crystal  space group  case  method  remark  result
Cd1 In4 P4 Se1  R3m, rhombohedral  at T = 600 K  r2SCAN+rVV10  -  phonon thermal conductivity 5.1 W/m·K; phonon thermal conductivity of the isotopically pure crystal 5.2 W/m·K; lattice thermal conductivity κL for 100 nm grains 3.1 W/m·K; lattice thermal diffusivity (D_lat) 3.3 mm²/s; constant-volume volumetric heat capacity ρc_v 1.56 MJ/(m³ K); heat-capacity-weighted anharmonic linewidth-to-frequency ratio in percent 2.1
F4 Mg1 Mn1  P21/c, monoclinic  at T = 300 K  r2SCAN+U  -  a-axis phonon thermal conductivity κph 6.2 W/m·K; κL along b 5.8 W/m·K; lattice thermal conductivity κl in the c direction 6.9 W/m·K
ZnSO4·H2O  C2/c, monoclinic  -  r²SCAN  -  % change in a per 1% change in cell volume 0.13; percentage b-axis strain at 1% volumetric strain 0.38; percent change in lattice parameter c per 1% change in volume 0.30
Ba3 Mo2 O9  R-3c, rhombohedral  electrons in the conduction band  r2SCAN + spin-orbit coupling  The electrons are so heavy that they may hop rather than move in bands, which the calculation assumes  absolute Seebeck coefficient S(T = 900 K) at doping level N = 1e+18 cm⁻³ -809 μV K⁻¹; absolute Seebeck coefficient S(T = 900 K) at doping level N = 1e+19 cm⁻³ -611 μV K⁻¹; absolute Seebeck coefficient S(T = 900 K) at doping level N = 1e+20 cm⁻³ -412 μV K⁻¹; absolute Seebeck coefficient S(T = 900 K) at doping level N = 1e+21 cm⁻³ -214 μV K⁻¹
AlB2-type VB2  P6/mmm  at 600 K  r²SCAN  metallic, and in good metals electrons carry most of the heat; by r2SCAN, their part is 91 W/(m K) at 300 K; the lattice part leaves out scattering by electrons, so may be too high  a-axis phonon thermal conductivity κph 44 W/m·K; κL along b 44 W/m·K; lattice thermal conductivity κl in the c direction 33 W/m·K
Al4 C1 O4  Cmc21, orthorhombic  at T = 600 K  r²SCAN  -  phonon thermal conductivity 19 W/m·K; phonon thermal conductivity of the isotopically pure crystal 19 W/m·K; lattice thermal conductivity κL for 100 nm grains 11 W/m·K; lattice thermal diffusivity (D_lat) 6.7 mm²/s; constant-volume volumetric heat capacity ρc_v 2.92 MJ/(m³ K); heat-capacity-weighted anharmonic linewidth-to-frequency ratio in percent 0.99
Al4 La1  I4/mmm, tetragonal  -  r²SCAN  -  median phonon energy weighted by contribution to the resistivity at 77 K 11 meV
B6 O18 Sn1 Sr7  R-3, rhombohedral  -  r²SCAN  -  maximum polar-mode LO frequency ωLO 1375 cm⁻¹
CrPSe3S  C2/m  -  r2SCAN+rVV10 and HSE06  -  strongest infrared line wavenumber 453 cm⁻¹; integrated IR intensity (strongest peak) 822 km/mol; IR intensity summed over all modes 1597 km/mol; maximum polar-mode LO frequency ωLO 492 cm⁻¹
B2 Ba1 Mo1 O6  P-1, triclinic  -  r2SCAN+U and HSE06  -  maximum polar-mode LO frequency ωLO 1427 cm⁻¹
InS  Pnnm  at 300 K  r²SCAN  -  phonon thermal conductivity 6.4 W/m·K; phonon thermal conductivity of the isotopically pure crystal 6.4 W/m·K; lattice thermal conductivity κL for 100 nm grains 3.3 W/m·K; lattice thermal diffusivity (D_lat) 4.1 mm²/s; constant-volume volumetric heat capacity ρc_v 1.55 MJ/(m³ K); heat-capacity-weighted anharmonic linewidth-to-frequency ratio in percent 1.7
Bi1 Mn1 O6 Sb1  P-31c, trigonal  at T = 300 K  r2SCAN+U  -  frequency at which the normalised accumulated lattice thermal conductivity for 100 nm crystallites reaches 50% 95 cm⁻¹; frequency at which the normalised accumulated lattice thermal conductivity for 100 nm crystallites reaches 90% 316 cm⁻¹
KLi2As  Pmmn  -  r2SCAN + spin-orbit coupling  -  intrinsic electrical conductivity divided by the relaxation time at 600 K 4.7e-05 ×10¹⁸ per Ω m s; intrinsic electrical conductivity divided by the relaxation time at 900 K 0.0039 ×10¹⁸ per Ω m s
Ba4 Nb2 O12 Te1  R3m, rhombohedral  -  r²SCAN  signs depend on the cell's orientation  ionic part of the EO coefficient r51 -8.17 pm/V; ionic part of the EO coefficient r33 -5.51 pm/V; ionic part of the EO coefficient r13 -3.31 pm/V; ionic part of the EO coefficient r22 -3.62 pm/V
SrMnPF  P4/nmm  at 300 K  r²SCAN  -  a-axis phonon thermal conductivity κph 10 W/m·K; κL along b 10 W/m·K; lattice thermal conductivity κl in the c direction 5.2 W/m·K
B4 Mn2 Ta1  Immm, orthorhombic  -  PBEsol  -  spin-resolved e-ph coupling parameter λ (minority spin) 0.41; minority-spin transport electron-phonon coupling constant 0.40
Bi2 Ge2 Te5  R3m, rhombohedral  -  r2SCAN+rVV10 and r2SCAN  -  longitudinal piezoelectric e constant maximised over direction 0.74 C m⁻²; longitudinal d_max 22.1 pC/N; largest piezoelectric shear constant d 28.1 pC/N; magnitude of the hydrostatic piezoelectric coefficient dh 12.7 pC/N; maximum longitudinal piezoelectric voltage coefficient g33* 84.6 mV m/N; highest electromechanical coupling constant K² (thickness mode) 5.2 %
Y2O2Te  I4/mmm  -  HSE06  -  electronic contribution to the dielectric constant 6.11; index of refraction 2.47; birefringence Δn 0.306; reflectance in the transparent region below the gap 0.180; αe 14.4 Å³ per formula unit
Cu2 Ge1 S3 Te1 Zn1  Cm, monoclinic  -  r²SCAN  without LO-TO splitting  top zone-centre optical mode 351 cm⁻¹
YAgTe2  P-421m  -  r2SCAN+rVV10  -  formation energy from the elements -1.08 eV per atom
Y4GeO8  Pnma  -  r²SCAN  -  vibrational Helmholtz free energy at 50 K 64 meV per atom; vibrational Helmholtz free energy at 100 K 63 meV per atom; vibrational Helmholtz free energy at 200 K 54 meV per atom; vibrational Helmholtz free energy at 298 K 38 meV per atom; vibrational Helmholtz free energy at 600 K -49 meV per atom; vibrational Helmholtz free energy at 1000 K -221 meV per atom
Cd1 Ge2 O5  P-1, triclinic  -  r²SCAN  -  strongest infrared line wavenumber 705 cm⁻¹; integrated IR intensity (strongest peak) 822 km/mol; IR intensity summed over all modes 5511 km/mol; maximum polar-mode LO frequency ωLO 846 cm⁻¹
N7 Na1 P4  C2/c, monoclinic  -  r²SCAN  -  electronic contribution to the dielectric constant 3.94; ionic dielectric constant 4.51; index of refraction 1.98; birefringence Δn 0.059; reflectance in the transparent region below the gap 0.109; αe 15.6 Å³ per formula unit
I1 O6 Pb1 Rb1  P6322, hexagonal  at T = 300 K  r²SCAN  -  median phonon mean free path for heat conduction 26 nm; median group speed of heat-conducting phonon modes 2.0 km/s; thermal-conductivity-weighted median phonon lifetime 12 ps
Ge3 Sc5  P63/mcm, hexagonal  -  r²SCAN  -  rms vibrational amplitude of scandium along a single axis at T = 0 K 0.046 Å; rms vibrational amplitude of germanium along a single axis at T = 0 K 0.041 Å
F5 In1 Sr1  C2/c, monoclinic  -  r²SCAN  -  nearest-neighbour In–F distance 2.03 Å; nearest-neighbour Sr–F distance 2.37 Å
Ba2 Ir1 O6  P63mc, hexagonal  -  r²SCAN  -  averaged Ba self-IFC 72 N/m; averaged Ir self-IFC 799 N/m; averaged O self-IFC 177 N/m
Mn1 Na6 Te4  P63mc, hexagonal  -  r2SCAN+rVV10  -  spontaneous electric polarisation (Ps) 2.9 μC cm⁻²; switching energy barrier ΔE (upper limit) 37.3 meV per atom; upper bound to the double-well depth of the polar distortion 37.3 meV per atom; energy of the nonpolar reference structure relative to the polar phase 37.3 meV per atom
K1 O2 Y1  R-3m, rhombohedral  -  r²SCAN  -  αe 2.77; polaron binding energy for electrons 183 meV; effective mass of the electron polaron 1.3 m₀; Fröhlich α (holes) 4.40; polaron binding energy for holes 295 meV; hole polaron effective mass 7.4 m₀
F3 Sm1  Pnma, orthorhombic  -  r²SCAN  -  averaged Sm self-IFC 254 N/m; averaged F self-IFC 108 N/m
Ba(OH)Br·2H2O  P4/nmm, tetragonal  -  r2SCAN and r2SCAN+rVV10  -  static k value 6.8
F1 S1 Sm1  P4/nmm, tetragonal  -  r²SCAN  without LO-TO splitting  top zone-centre optical mode 360 cm⁻¹